Computed values

the aqueous conversion of [Zr(C2O4)(OH)(H2O)4]⁺ (pentagonal bipyramidal, singlet, ligand bound by 2 carboxyl O) to [Zr(C2O4)(OH)(H2O)5]⁺ (dodecahedral, singlet, ligand bound by 2 carboxyl O) (balanced by liquid water; ligand, in any protonation state: oxalate) was studied in ωB97M-V/SMD//B3LYP-D4 with no outer waters (remark: not checked against measurements), where its ΔG°(25 °C) equals 14.4 kJ mol⁻¹.
Within r2SCAN+rVV10, polar orthorhombic (Pca21) ZrO2 with Er on 6.25% of the cation sites and compensating vacancies on 1.56% of the O sites ((001) film at +2% biaxial strain, one quasi-random Zr30Er2O63 cell, uniform polarization reversal with oxygen crossing the cation planes, through Pbcm) is found to have an average displacement of the anions with respect to the cations of 0.746 Å and an anion effective charge Z_eff averaged over its displacement of -2.07 e.
Within LAK with a full core hole on r2SCAN geometries, an O atom (neighbours Ga at 1.86 Å (which has 4 O), Zn at 1.97 Å (5 O), Zn at 2.03 Å (4 O), Zn at 2.07 Å (4 O)) in amorphous In-Ga-Zn-O (In:Ga:Zn = 1:3:6) (pristine structure from quench run 6, 1 eV line broadening, absolute energy scale set by the measured peak of ZnO) (remark: such values missed their lab check; a learned potential made the glass) is found to have a leading-edge position of the O K-edge XAS at σ_abs = 0.25 Mb of 532.61 eV, an O K-edge XAS centroid (528–548 eV) of 538.54 eV and an O K-edge XAS peak position (only peak) of 536.6 eV.
the gas-phase reaction Hf(OMe)3(OSiMe3) → Hf(OMe)3 + OSiMe3 was studied in a collision-limit estimate on ωB97M(2)//PBE0-D3(BJ) (remark: not checked against measurements), where its maximum possible log10 k∞ at 200 °C, k∞ in s⁻¹ equals -42.8, its maximum possible log10 k∞ at 300 °C, k∞ in s⁻¹ equals -31.7 and its maximum possible log10 k∞ at 400 °C, k∞ in s⁻¹ equals -23.9.